Computed values

Q: What does ωB97M-V//ωB97X-D3(BJ) give for the gas-phase ion-pair formation e⁻ + BClBr2 → BClBr⁺ + Br⁻ + e⁻ (remark: not checked against measurements)?
A: The reaction threshold energy from thermochemistry at 0 K is 8.13 eV.

Q: What does B2GP-PLYP-D3(BJ)//ωB97X-D3(BJ) give for the gas-phase ion-pair formation e⁻ + NiCpH → NiH⁺ + Cp⁻ + e⁻ (remark: not checked against measurements)?
A: The reaction threshold energy from thermochemistry at 0 K is 9.44 eV.

Task: estimate the ωB97M-V//ωB97X-D3(BJ) result for the gas-phase dissociative electron attachment e⁻ + AsO2 → AsO⁻ + O (remark: not checked against measurements).
Answer: reaction threshold energy from thermochemistry at 0 K 2.23 eV

Task: estimate the ωB97M-V//ωB97X-D3(BJ) result for the gas-phase dissociative ionization e⁻ + SiPh(OMe)3 → Si(OMe)3⁺ + Ph + 2 e⁻ (remark: not checked against measurements).
Answer: reaction threshold energy from thermochemistry at 0 K 10.63 eV

Task: estimate the B2GP-PLYP-D3(BJ)//ωB97X-D3(BJ) result for the gas-phase dissociative ionization e⁻ + W(OMe)2 → W(OMe)⁺ + OCH3 + 2 e⁻ (remark: not checked against measurements; a ground state's spin is unsure).
Answer: reaction threshold energy from thermochemistry at 0 K 12.37 eV

Task: estimate the B2GP-PLYP-D3(BJ)//ωB97X-D3(BJ) result for the gas-phase dissociative electron attachment e⁻ + SnCl3(NiPr2) → SnCl3 + NiPr2⁻ (remark: not checked against measurements).
Answer: reaction threshold energy from thermochemistry at 0 K 1.87 eV

Task: estimate the CCSD(T)//ωB97X-D3(BJ) result for dissociative electron attachment to gas-phase CF3SO3H yielding F⁻ and CF2SO2OH (parent molecule: trifluoromethanesulfonic acid) (remark: not checked against measurements).
Answer: reaction threshold energy from thermochemistry at 0 K 1.90 eV

Task: estimate the PBE0-D3(BJ)//ωB97X-D3(BJ) result for the gas-phase dissociative electron attachment e⁻ + [AlH3]2 → AlH3⁻ + AlH3 (remark: not checked against measurements).
Answer: reaction threshold energy from thermochemistry at 0 K 1.04 eV

Task: estimate the B2GP-PLYP-D3(BJ)//ωB97X-D3(BJ) result for the gas-phase dissociative electron attachment e⁻ + GeCl2(OMe2) → GeCl2⁻ + Me2O (remark: not checked against measurements).
Answer: reaction threshold energy from thermochemistry at 0 K -0.70 eV

Q: What does PBE0-D3(BJ)//ωB97X-D3(BJ) give for the gas-phase dissociative ionization e⁻ + GaMe2(NiPr2) → GaMe(NiPr2) + CH3⁺ + 2 e⁻ (remark: not checked against measurements)?
A: The reaction threshold energy from thermochemistry at 0 K is 13.16 eV.

Task: estimate the PBE0-D3(BJ)//ωB97X-D3(BJ) result for the gas-phase dissociative ionization e⁻ + GeOCl → GeO + Cl⁺ + 2 e⁻ (remark: not checked against measurements).
Answer: reaction threshold energy from thermochemistry at 0 K 14.59 eV

Q: What does PBE0-D3(BJ)//ωB97X-D3(BJ) give for the gas-phase dissociative ionization e⁻ + Sn(NEtMe)3 → Sn(NEtMe)2⁺ + NEtMe + 2 e⁻ (remark: not checked against measurements)?
A: The reaction threshold energy from thermochemistry at 0 K is 7.61 eV.

Task: estimate the B2GP-PLYP-D3(BJ)//ωB97X-D3(BJ) result for the gas-phase dissociative electron attachment e⁻ + Ta(NtBu)(NEtMe) → Ta(NtBu)⁻ + NEtMe (remark: not checked against measurements; spin-contaminated).
Answer: reaction threshold energy from thermochemistry at 0 K 3.63 eV

Task: estimate the ωB97M-V//ωB97X-D3(BJ) result for the gas-phase ion-pair formation e⁻ + Ta(OEt)4 → Ta(OEt)3⁺ + OEt⁻ + e⁻ (remark: not checked against measurements).
Answer: reaction threshold energy from thermochemistry at 0 K 7.80 eV

Q: What does CCSD(T)//ωB97X-D3(BJ) give for electron-impact ion-pair formation from gas-phase OsCl4 giving OsCl3⁺ and Cl⁻ (remark: not checked against measurements; a ground state's spin is unsure)?
A: The reaction threshold energy from thermochemistry at 0 K is 8.02 eV.

Task: estimate the PBE0-D3(BJ)//ωB97X-D3(BJ) result for gas-phase dissociative attachment (e + La(SH)3 → SH⁻ + La(SH)2) (remark: not checked against measurements).
Answer: reaction threshold energy from thermochemistry at 0 K 1.81 eV

Q: What does ωB97M-V//ωB97X-D3(BJ) give for electron-impact ion-pair formation from gas-phase TiCl3(O2CH) giving TiCl2(O2CH)⁺ and Cl⁻ (remark: not checked against measurements)?
A: The reaction threshold energy from thermochemistry at 0 K is 7.91 eV.

Task: estimate the ωB97M-V//ωB97X-D3(BJ) result for the gas-phase dissociative ionization e⁻ + W(OH)4 → W(OH)3 + OH⁺ + 2 e⁻ (remark: not checked against measurements; a ground state's spin is unsure).
Answer: reaction threshold energy from thermochemistry at 0 K 17.42 eV

Q: What does PBE0-D3(BJ)//ωB97X-D3(BJ) give for electron-impact ion-pair formation from gas-phase CClBrI giving CBrI⁺ and Cl⁻ (remark: not checked against measurements)?
A: The reaction threshold energy from thermochemistry at 0 K is 8.01 eV.

Q: What does B2GP-PLYP-D3(BJ)//ωB97X-D3(BJ) give for the gas-phase ion-pair formation e⁻ + dmbd → CH3CCH2⁺ + CH3CCH2⁻ + e⁻ (parent molecule: 2,3-dimethyl-1,3-butadiene) (remark: not checked against measurements)?
A: The reaction threshold energy from thermochemistry at 0 K is 11.49 eV.

Q: What does r2SCAN-D4//ωB97X-D3(BJ) give for the gas-phase dissociative ionization e⁻ + tBuCHO → (CH3)3CCO + H⁺ + 2 e⁻ (parent molecule: 2,2-dimethylpropanal)?
A: The reaction threshold energy from thermochemistry at 0 K is 17.22 eV.

Q: What does PBE0-D3(BJ)//ωB97X-D3(BJ) give for the gas-phase dissociative electron attachment e⁻ + B(allyl)Cl2 → BCl2⁻ + allyl (remark: not checked against measurements)?
A: The reaction threshold energy from thermochemistry at 0 K is 2.47 eV.

Task: estimate the B2GP-PLYP-D3(BJ)//ωB97X-D3(BJ) result for the gas-phase dissociative ionization e⁻ + TaCl5(SMe2) → TaCl4(SMe2) + Cl⁺ + 2 e⁻ (remark: not checked against measurements).
Answer: reaction threshold energy from thermochemistry at 0 K 16.62 eV

Task: estimate the ωB97M-V//ωB97X-D3(BJ) result for the gas-phase dissociative electron attachment e⁻ + Mo(O)Et → MoO⁻ + C2H5 (remark: not checked against measurements; a ground state's spin is unsure).
Answer: reaction threshold energy from thermochemistry at 0 K 1.52 eV